First-principles data

Within HSE06 (relaxed in HSE06), a substitutional nitrogen impurity (N_O) in low-density (4.75 g cm⁻³) amorphous InGaZnO4 (avg. over sites) (remark: a learned potential made the glass; not checked against measurements, and a related check on crystals missed) is found to have a (+/0) donor level below the conduction band of 1.24 eV, a (0/−) acceptor level below the conduction band of 0.77 eV, a (+/−) transition level above the valence band of 1.66 eV, a (+/0) donor level above the valence band of 1.42 eV and a (0/−) acceptor level above the valence band of 1.89 eV.